cubic ordered Al<sub>0.25</sub>Ga<sub>0.75</sub>Bi (P-43m)
functional: DFT-PBE
D<sub>calc</sub>: 6.642 g/cm3
average nearest-neighbor distance: 2.791 angstrom
cell parameter a: 6.448 angstrom
mean bond length between the Bi site and its 4 nearest neighbours: 2.792 angstrom